Simulation summary

monoclinic OsTiLi$_{4}$O$_{6}$ in C2
functional: r2SCAN meta-GGA
formation energy: -2.2 eV per atom

TlPbPmBr6 in P-31c
functional: r²SCAN+rVV10
formation energy: -1.5 eV per atom

orthorhombic V$_{2}$UCaO$_{9}$ in Pmn2$_{1}$
functional: r2SCAN meta-GGA
formation energy: -3.0 eV per atom

hexagonal NiGaCm$_{3}$S$_{7}$ in P6$_{3}$
functional: r2SCAN meta-GGA
formation energy: -1.7 eV per atom